First-principles data

When Rb2Pb2STe2 [#12] is calculated with LDA (remark: doubtful: it includes the strain energy of another functional's geometry), the formation energy is -0.64 eV/atom. We ran r2SCAN on Sr3CaSb8 [Cm] and found that its formation energy is -0.78 eV/atom. We ran OFR2 on B19 VPt and found that its formation energy is -0.58 eV/atom. We ran PBEsol on K3In2GaO6 [#12] and found that its formation energy is -1.67 eV/atom. When Zr2Ti2CoIrSi4 [#21] is calculated with MACE-MPA-0 (machine-learned potential), the formation energy is -0.78 eV/atom. When InGaSSe [Pmn21] is calculated with LDA, the formation energy is -0.54 eV/atom. We ran RPA@PBEsol on TiPd [#123] (remark: doubtful: it includes the strain energy of another functional's geometry) and found that its formation energy is -0.52 eV/atom. We ran BEEF-vdW on Ti3Sb [#221] and found that its formation energy is -0.32 eV/atom. When BaGa2Al4 [#65] is calculated with HSE06, the formation energy is -0.24 eV/atom. When spinel ZnSc2O4 is calculated with BLYP, the formation energy is -3.25 eV/atom. When stibnite Sb2S3 [#62] is calculated with PET-OMat-S+D3(BJ) (machine-learned potential), the formation energy is -0.39 eV/atom. Experiment gives it a formation enthalpy of -158 kJ/mol (orthorhombic). We ran rev-vdW-DF2 on PbCl3 [#225] (remark: doubtful: it includes the strain energy of another functional's geometry) and found that its formation energy is -0.83 eV/atom. We ran HSE06 on Ge2Te3 [#162] (remark: doubtful: it includes the strain energy of another functional's geometry) and found that its formation energy is -0.03 eV/atom. We ran TM on In2Al2P3As [#160] and found that its formation energy is -0.30 eV/atom. When ZrGa2Al [#123] is calculated with r2SCAN, the formation energy is -0.49 eV/atom. We ran PBEsol+D3 on CsNaAg2Se2 [#164] and found that its formation energy is -0.62 eV/atom. We ran vdW-DF3-opt1 on K3ZnF6 [#2] and found that its formation energy is -2.51 eV/atom. We ran optB86b-vdW on YPdAg4 [#160] and found that its formation energy is -0.30 eV/atom. We ran PET-OMat-S (machine-learned potential) on Y2Ni3P4 [P-4m2] and found that its formation energy is -1.06 eV/atom. We ran MACE-MPA-0 (machine-learned potential) on ZrV3Ru4 [#123] and found that its formation energy is -0.27 eV/atom. We ran RPA@r²SCAN on Ni3Pb [Pm-3m] and found that its formation energy is 0.10 eV/atom. When Li2BaBiP [I4mm] is calculated with PET-MAD-S 1.6 (machine-learned potential), the formation energy is -0.88 eV/atom. When TaPt [#129] is calculated with PBEsol, the formation energy is -0.62 eV/atom. We ran HSE06 on AgIn2S3I [#8] and found that its formation energy is -0.61 eV/atom. When AlScIn2N4 [Cmmm] is calculated with r²SCAN+D3(BJ)-ATM+SOC, the formation energy is -0.77 eV/atom. When Ca3Pd2 [#71] is calculated with PET-OMAD-S (machine-learned potential), the formation energy is -0.54 eV/atom. When K4AgCl5 [#166] is calculated with r2SCAN, the formation energy is -1.90 eV/atom. We ran HSE06 on Zr2VMo [#225] (remark: not the ground state; doubtful) and found that its formation energy is -0.09 eV/atom. We ran LDA on Mg2Cd2ZnTe5 [R3m] (remark: doubtful: it includes the strain energy of another functional's geometry) and found that its formation energy is -0.54 eV/atom. We ran r2SCAN on Rh3Sb [#139] and found that its formation energy is -0.21 eV/atom. When Ni2Si [#225] is calculated with HSE06, the formation energy is -0.37 eV/atom. When Ni2Si (Pnma) is measured, the formation enthalpy is -140.7 kJ/mol (298 K). When SrPdIn [#187] is calculated with BLYP, the formation energy is -0.69 eV/atom.